DFT results

Compound & Symmetry & Method & Remark & ΔH$_{mix}$ relative to GeO$_{2}$ (P42/mnm) and SnO$_{2}$ (P42/mnm) [meV per atom] \\
\hline
tetragonal ordered Sn$_{0.5}$Ge$_{0.5}$O$_{2}$ & I4$_{1}$md, no. 109 & r2SCAN+D3(BJ) & doubtful: it includes the strain energy of another functional's geometry & 49.75 \\
orthorhombic ordered Sn$_{0.25}$Ge$_{0.75}$O$_{2}$ & Immm, no. 71 & r2SCAN+D3(BJ) & doubtful: it includes the strain energy of another functional's geometry & 42.32 \\
orthorhombic ordered Sn$_{0.75}$Ge$_{0.25}$O$_{2}$ & Immm, no. 71 & GAM & doubtful: it includes the strain energy of another functional's geometry & 31.98 \\